At the DD-r2SCANH level, Fe_Se (site 1 of 2) in β-SeO2 (Pmc21) (6.25% Fe doping) shows a calculated widest DOS gap near the Fermi level EF of 3.557 eV, a calculated energy gap between occupied and unoccupied states of 3.557 eV, a total magnetic moment per cell of 4 μB and a largest local magnetic moment (spin contribution) of 3.434 μB. At the HISS level, the (0 1 0) surface plane of Na3Sr2CaSb2Bi (Amm2) (20.9 Å slab) (remark: doubtful: it includes the strain energy of another functional's geometry) shows a surface formation energy of 0.65 J m⁻². At the vdW-DF3-opt1 level, Ti4Ru5Sn (P4/mmm) shows a DOS near EF (about ±0.2 eV) of 0.215 states/eV per atom. According to r2SCAN+D3(BJ), Al_Sb in Sb2Se2Te (R-3m) (substitution level 1/26) has a ΔE_sub of -1.15 eV. According to r2SCAN, NiCu (R-3m) has a DOS near EF (about ±0.2 eV) of 0.909 states/eV per atom, an avg. Fermi velocity vF of 3.280 10⁵ m/s, an electron spin polarization in an energy window around EF of -66.44 % and a largest local magnetic moment (spin contribution) of 0.692 μB. At the r2SCAN+SOC level, Ca2RuZn6 (P-3m1) shows an atomic volume of 17.9 Å^3/atom. According to PBEsol, neutral Pt_Rh in RhPt (I41/amd) (calculated in a cell of 32 atoms) has a DOS near EF (about ±0.4 eV) of 1.556 states/eV per atom. According to HLE16, the (11-20) surface plane of CuBiS2 (R-3m) (4.2 Å slab) has an electron affinity (EA) of 3.97 eV.